First-principles data

We ran HSE on N2TiY (R-3m) and found that its volume is 11.5 Å³ per atom.

We ran GGA-PBEsol on Mg4O6SnZn (C2/m) and found that its volume is 10.6 Å³ per atom.

We ran GGA-PBEsol on NbV2W5 (I4/mmm) and found that its volume is 15.2 Å³ per atom.

When Na2LaTlI6 (R3) (at 2 GPa) is calculated with r²SCAN, the volume is 38.8 Å³ per atom.

When hexagonal antiperovskite Ba3NSb is calculated with HISS, the volume is 33.1 Å³ per atom.

When Ta2TiW4 (R-3m) is calculated with HSE, the volume is 16.4 Å³ per atom.

We ran HSE06+D3 on RuO4 (ruthenium(VIII) oxide) (I-42m) (at p = 3 GPa) and found that its volume is 13.9 Å³ per atom.

When AgAuBa2Se2Te4Y2 (Amm2) is calculated with GGA-PBEsol, the volume is 28.8 Å³ per atom.

We ran r²SCAN+SOC on NSbTi2 (R3m) and found that its volume is 14.5 Å³ per atom.

When GaInN4ZnZr (Pm) is calculated with PET-OMAD-S (machine-learned potential), the volume is 13.5 Å³ per atom.

When AsScSeZn (R3m) is calculated with PET-OMat-S (machine-learned potential), the volume is 26.4 Å³ per atom.

We ran PET-OMat-S+D3(BJ) (machine-learned potential) on AgAlMnTe3 (Cm) (remark: not the ground state) and found that its volume is 30.0 Å³ per atom.